First-principles data

C₇H₇LiO₄ in #14 by r2SCAN+rVV10 -> electric field gradient V_zz at Li 0.073 ×10²¹ V/m², asymmetry parameter of the electric field gradient at Li 0.67, Li quadrupolar coupling magnitude 0.070 MHz, max. NQR freq. (Li) 0.038 MHz
CuPbO₂Cl in #63 by r2SCAN+U -> electric field gradient V_zz at Pb -0.96 ×10²¹ V/m², asymmetry parameter of the electric field gradient at Pb 0.94, electric field gradient V_zz at Cu -12.5 ×10²¹ V/m², asymmetry parameter of the electric field gradient at Cu 0.09, Cu quadrupolar coupling magnitude 66.5 MHz, max. NQR freq. (Cu) 33.3 MHz